| compound | system | functional | remark | net W growth per cycle (300 °C) [atoms/nm²] |
|---|---|---|---|---|
| thermal ALD of W on W(110) from WCl6, then CH3CH2I, then H2 | doses: 10 Pa for 2 s then 100 Pa for 10 s then 100 Pa for 10 s, with 5 s purges | a mean-field microkinetic model on RPBE//rev-vdW-DF2 (worse than guessing on published processes) | this model missed its lab check; self-limited growth | 0.33 |